r2SCAN+rVV10 predicts that an adsorbed Mo monomer on Ru(0001) with a complete H adlayer occupying the threefold fcc sites (remark: the adatom is metastable, as it's lower once it enters or rearranges the surface) has a nearest-neighbour distance to H at the preferred adsorption site of 1.85 angstrom, an adsorption height at the most stable site, measured from the clean surface's topmost atom of 0.77 angstrom, a Bader charge at the lowest-energy site of 0.75 e and a magnitude of the adatom's Hirshfeld magnetic moment (spin only) at the lowest-energy site of 0.00 Bohr magnetons. r2SCAN+rVV10 gives a single Co adatom on Si(111), with one H on each top Si atom a distance to the closest H atom at the transition state for the easiest surface hop of 1.67 angstrom, a height above the topmost atom of the clean surface at the saddle point of the lowest-barrier hop of -0.70 angstrom and a magnitude of the adatom's Hirshfeld magnetic moment (spin only) at the easiest hop's transition state of 1.06 Bohr magnetons. r2SCAN+rVV10 gives a single Au adatom on TiN(111), with a full layer of NH in the places of the next N (remark: an idealized termination) a nearest-neighbour distance to H at the preferred adsorption site of 2.13 angstrom, an adsorption height at the most stable site, measured from the clean surface's topmost atom of 1.68 angstrom, a Bader charge at the lowest-energy site of -0.55 e and a magnitude of the adatom's Hirshfeld magnetic moment (spin only) at the lowest-energy site of 0.00 Bohr magnetons.